Calculated properties

With HSE, we obtain for an Ir_{Si} center in beta-Si3N4 (μ_tot(q = 0) = 1 μB, μ_tot(q = -1) = 2 μB) (remark: the spin is unsure; such barriers missed their lab check, and real ones can be far lower) a classical capture barrier from the configuration-coordinate curves (electron capture at charge 0) of 1.97 eV, a Marcus capture barrier (electron capture at charge 0) of 1.77 eV and a Marcus capture barrier (hole capture at charge -1) of 1.36 eV.
With r²SCAN, we obtain for a N_{i} center in wurtzite GaN (P63mc) (μ_tot(q = 0) = 1 μB, μ_tot(q = -1) = 0 μB) (remark: such barriers missed their lab check, and real ones can be far lower) a classical capture barrier from the configuration-coordinate curves (electron capture at charge 0) of 0.05 eV, a Marcus capture barrier (electron capture at charge 0) of 0.05 eV, a classical capture barrier from the configuration-coordinate curves (hole capture at charge -1) of 0.86 eV and a Marcus capture barrier (hole capture at charge -1) of 0.72 eV.
Calculations on a Re_{Hf} center in m-HfO2 (μ_tot(q = +1) = 2 μB, μ_tot(q = 0) = 3 μB) with HSE (remark: a lower electronic state was found; such barriers missed their lab check, and real ones can be far lower) yield a classical capture barrier from the configuration-coordinate curves (electron capture at charge +1) of 0.26 eV and a Marcus capture barrier (electron capture at charge +1) of 0.22 eV.
With r²SCAN, we obtain for a Re_{Zr} center in monoclinic ZrO2 (P21/c) (μ_tot(q = -4) = 1 μB, μ_tot(q = -5) = 0 μB) (remark: one charge is never the lowest (negative U); such barriers missed their lab check, and real ones can be far lower) a classical capture barrier from the configuration-coordinate curves (electron capture at charge -4) of 0.11 eV and a Marcus capture barrier (electron capture at charge -4) of 0.11 eV.
Calculations on a Se_{C} center in 4H-SiC (at the h site of C, total magnetic moment 0 μ_B for q = +2 and 1 μ_B for q = +1) with r²SCAN (remark: such barriers missed their lab check, and real ones can be far lower) yield a classical capture barrier from the configuration-coordinate curves (hole capture at charge +1) of 0.78 eV.
With HSE, we obtain for the (H_{i} + O_{i}) complex in low quartz (SiO2) (total magnetization (μB): 1 for q = 0, 0 for q = -1, metastable minimum for q = -1) (remark: from an extrapolated curve; such barriers missed their lab check, and real ones can be far lower) a classical capture barrier from the configuration-coordinate curves (hole capture at charge -1) of 0.29 eV.
Calculations on the (Sb_{Si} + N_{i}) complex in diamond cubic Si (μ_tot(q = +2) = 0 μB, μ_tot(q = +1) = 1 μB) with HISS (remark: such barriers missed their lab check, and real ones can be far lower) yield a classical capture barrier from the configuration-coordinate curves (hole capture at charge +1) of 0.03 eV and a Marcus capture barrier (hole capture at charge +1) of 0.04 eV.
Calculations on a C_{O} center in beta-Ga2O3 (O site in a shell of 3 Ga, mean radius 1.87 Å, charge states +2 and +1 with net moments of 0 μB and 1 μB respectively, the +2 state being metastable) with HISS (remark: one charge is never the lowest (negative U); a lower electronic state was found; such barriers missed their lab check, and real ones can be far lower) yield a classical capture barrier from the configuration-coordinate curves (electron capture at charge +2) of 0.43 eV and a Marcus capture barrier (electron capture at charge +2) of 0.42 eV.